Calculated properties

With DFT-PBEsol, we obtain for the (10-10) cesium magnesium triiodide surface (space group P6_3/mmc) (21.1 Å film) an E_vac − E_VBM of 5.3 eV.

With DFT-PBEsol, we obtain for gallium substituting for magnesium (Ga_{Mg}) in SnAu3La3Mg2 (space group Amm2) (1 in 8) a substitution energy E_sub of -0.2 eV.

Calculations on Sr substituting for Ba in BaZnGa (space group P63/mmc) (1 in 8) with DFT-PBEsol yield a substitution energy E_sub of -0.1 eV.

With DFT (r2SCAN), we obtain for the (010) PdIrLa2 surface (space group P2_1/m) (6.5 Å film) (remark: doubtful: it includes the strain energy of another functional's geometry) a surface energy per unit area of 1.1 J m⁻².